{"formula": "alpha-quartz SiO₂", "sg": "P3₂21, no. 154", "case": "B_Si-Cuᵢ complex, charge +1, spin 1/2, about C1 symmetry, nucleus: O with 2 Si at 1.68 to 1.69 Å and 1 Cu at 1.93 Å, 1.93 Å from the atom with the most spin", "xc": "HSE06", "site-projected net spin of p character (PAW sphere) [electrons]": 0.024}
{"formula": "amorphous InGaZnO4 (cooled at 270 K/ps)", "case": "O atom (bonded to 1 Ga and 3 Zn; 3.22 Å from the defect) at an O vacancy holding one H (charge -1; as H on metal; the missing O was bonded to 2 In and 1 Ga; nearest metals Zn at 1.5 Å, In at 1.9 Å, Zn at 2.1 Å, Zn at 2.6 Å and Ga at 3.0 Å)", "xc": "r2SCAN", "remark": "such values missed their lab check; a learned potential made the glass; metals trap two of the electrons, and in HSE06 such forms are almost never as stable as charge +1; includes a lasting rearrangement of the glass", "NQCC C_Q for ¹⁷O [MHz]": -2.32, "asymmetry parameter η of the electric field gradient tensor": 0.31}